Computed values

Within r2SCAN with a full core hole, an O atom (neighbours Ga at 1.84 Å (which has 4 O), In at 2.16 Å (6 O), Zn at 2.19 Å (5 O), In at 2.32 Å (6 O)) in underdense amorphous InGaZnO4 of density 5.53 g/cm³ (defect-free, quenched sample 2, 1 eV broadening, energy scale calibrated to ZnO's measured peak) (remark: such values missed their lab check; a learned potential made the glass) is found to have an O K-edge absorption threshold (taken at a cross-section of 0.25 Mb) of 531.95 eV, a centroid energy of the O K-edge absorption spectrum between 528 and 548 eV of 538.14 eV, an energy position of peak 1 of 2 in the O K-edge X-ray absorption near-edge structure of 534.9 eV and a position of the 2nd of 2 oxygen K-edge absorption peaks of 537.8 eV.